DFT results

We ran r2SCAN meta-GGA on Ca4SiBi (C2/c, #15) and found that its average net Bader charge per Ca atom is 1.15 e, its average net Bader charge per Si atom is -2.32 e and its average net Bader charge per Bi atom is -2.30 e.

We ran r2SCAN meta-GGA on Ca6PtO8 (Fm-3m, #225) and found that its average net Bader charge per Ca atom is 1.55 e, its average net Bader charge per Pt atom is 1.41 e and its average net Bader charge per O atom is -1.34 e.

When Na6BeS4 (P6_3mc, #186) is calculated with r2SCAN meta-GGA, the average net Bader charge per Na atom is 0.84 e, the average net Bader charge per Be atom is 1.67 e and the average net Bader charge per S atom is -1.68 e.

We ran r²SCAN+rVV10 on CsK2Na3I6 (C2/m) and found that its average net Bader charge per Cs atom is 0.78 e, its average net Bader charge per K atom is 0.83 e, its average net Bader charge per Na atom is 0.87 e and its average net Bader charge per I atom is -0.84 e.

We ran r2SCAN meta-GGA on Ti3Co2Rh (P4/mmm, #123) and found that its average net Bader charge per Ti atom is 1.35 e, its average net Bader charge per Co atom is -1.28 e and its average net Bader charge per Rh atom is -1.50 e.

We ran r2SCAN meta-GGA on Zn17Ga2 (R-3m, #166) and found that its average net Bader charge per Zn atom is -0.02 e and its average net Bader charge per Ga atom is 0.14 e.

When Al2TiCl8 (P21/c) is calculated with r²SCAN+U+rVV10, the average net Bader charge per Al atom is 2.45 e, the average net Bader charge per Ti atom is 1.55 e and the average net Bader charge per Cl atom is -0.81 e.

When Ca6SbAs2I3 (C2/m, #12) is calculated with r²SCAN+rVV10, the average net Bader charge per Ca atom is 1.45 e, the average net Bader charge per Sb atom is -1.98 e, the average net Bader charge per As atom is -2.04 e and the average net Bader charge per I atom is -0.87 e.

When BaSn2O3 (Pnn2) is calculated with r2SCAN meta-GGA, the average net Bader charge per Ba atom is 1.60 e, the average net Bader charge per Sn atom is 1.25 e and the average net Bader charge per O atom is -1.37 e.

When CuRu3O12 (R3c, #161) is calculated with r²SCAN+U, the average net Bader charge per Cu atom is 1.14 e, the average net Bader charge per Ru atom is 2.36 e and the average net Bader charge per O atom is -0.68 e.

When Sr2Ag3AuGa4 (P-4m2, #115) is calculated with r2SCAN meta-GGA, the average net Bader charge per Sr atom is 1.42 e, the average net Bader charge per Ag atom is -0.64 e, the average net Bader charge per Au atom is -0.99 e and the average net Bader charge per Ga atom is 0.02 e.

We ran r2SCAN meta-GGA on SrCaPd2 (Amm2, #38) and found that its average net Bader charge per Sr atom is 1.29 e, its average net Bader charge per Ca atom is 1.35 e and its average net Bader charge per Pd atom is -1.32 e.

When Li3Ru2O6 (C2/m) is calculated with r2SCAN meta-GGA, the average net Bader charge per Li atom is 0.91 e, the average net Bader charge per Ru atom is 1.87 e and the average net Bader charge per O atom is -1.07 e.

We ran r²SCAN+rVV10 on Ba4Se (Pm-3m) and found that its average net Bader charge per Ba atom is 0.39 e and its average net Bader charge per Se atom is -1.56 e.

When Y6IrSn2 (P-62m, #189) is calculated with r2SCAN meta-GGA, the average net Bader charge per Y atom is 1.40 e, the average net Bader charge per Ir atom is -3.61 e and the average net Bader charge per Sn atom is -2.40 e.

We ran r2SCAN meta-GGA on Ba2Mg2B2TeO10 (Cmce, #64) and found that its average net Bader charge per Ba atom is 1.62 e, its average net Bader charge per Mg atom is 1.78 e, its average net Bader charge per B atom is 2.41 e, its average net Bader charge per Te atom is 3.37 e and its average net Bader charge per O atom is -1.50 e.

We ran r²SCAN+rVV10 on MgSb3 (Pmm2, #25) and found that its average net Bader charge per Mg atom is 1.55 e and its average net Bader charge per Sb atom is -0.52 e.

We ran r2SCAN meta-GGA on Ca6Si2N (Fm-3m, #225) and found that its average net Bader charge per Ca atom is 1.28 e, its average net Bader charge per Si atom is -2.58 e and its average net Bader charge per N atom is -1.99 e.

We ran r²SCAN+rVV10 on C16H17NO (Pc, #7) and found that its average net Bader charge per C atom is 0.09 e, its average net Bader charge per H atom is 0.06 e, its average net Bader charge per O atom is -1.25 e and its average net Bader charge per N atom is -1.34 e.

When ZnIn2Ga9 (P4/mmm, #123) is calculated with r2SCAN meta-GGA, the average net Bader charge per Zn atom is 0.05 e, the average net Bader charge per In atom is 0.26 e and the average net Bader charge per Ga atom is -0.06 e.

We ran r2SCAN meta-GGA on Rb3CeAc3O8 (R-3m, #166) and found that its average net Bader charge per Rb atom is 0.82 e, its average net Bader charge per Ce atom is 2.27 e, its average net Bader charge per Ac atom is 2.19 e and its average net Bader charge per O atom is -1.41 e.

When Y3CuS (Pnma, #62) is calculated with r2SCAN meta-GGA, the average net Bader charge per Y atom is 1.33 e, the average net Bader charge per Cu atom is -2.24 e and the average net Bader charge per S atom is -1.74 e.

We ran r2SCAN meta-GGA on Nb2Co2Au (P4/mbm) and found that its average net Bader charge per Nb atom is 1.19 e, its average net Bader charge per Co atom is -0.72 e and its average net Bader charge per Au atom is -0.93 e.

When Tl3ScPu3S8 (R-3m, #166) is calculated with r²SCAN+rVV10, the average net Bader charge per Tl atom is 0.63 e, the average net Bader charge per Sc atom is 1.88 e, the average net Bader charge per Pu atom is 1.87 e and the average net Bader charge per S atom is -1.17 e.

We ran r2SCAN meta-GGA on Y2NiGa8 (P4/mmm, #123) and found that its average net Bader charge per Y atom is 1.48 e, its average net Bader charge per Ni atom is -0.57 e and its average net Bader charge per Ga atom is -0.30 e.

We ran r²SCAN+U+rVV10 on KCrVCl6 (P-31c, #163) and found that its average net Bader charge per K atom is 0.88 e, its average net Bader charge per Cr atom is 1.66 e, its average net Bader charge per V atom is 1.47 e and its average net Bader charge per Cl atom is -0.67 e.

When SrRhZnSn2 (P4/nmm) is calculated with r2SCAN meta-GGA, the average net Bader charge per Sr atom is 1.41 e, the average net Bader charge per Rh atom is -1.11 e, the average net Bader charge per Zn atom is -0.09 e and the average net Bader charge per Sn atom is -0.11 e.

We ran r2SCAN meta-GGA on CaCuSi (I4_1md, #109) and found that its average net Bader charge per Ca atom is 1.41 e, its average net Bader charge per Cu atom is -0.63 e and its average net Bader charge per Si atom is -0.78 e.

We ran r²SCAN+rVV10 on Sb3SeBr7 (P3m1, #156) and found that its average net Bader charge per Sb atom is 1.32 e, its average net Bader charge per Se atom is -0.59 e and its average net Bader charge per Br atom is -0.48 e.

When PrBi (P4/mmm, #123) is calculated with r²SCAN+rVV10, the average net Bader charge per Pr atom is 1.22 e and the average net Bader charge per Bi atom is -1.22 e.

We ran r2SCAN meta-GGA on Ba3Ca7 (C2/m) and found that its average net Bader charge per Ba atom is 0.45 e and its average net Bader charge per Ca atom is -0.19 e.

We ran r2SCAN meta-GGA on MnPd8Ge2 (Cm) and found that its average net Bader charge per Mn atom is 0.95 e, its average net Bader charge per Pd atom is -0.25 e and its average net Bader charge per Ge atom is 0.53 e.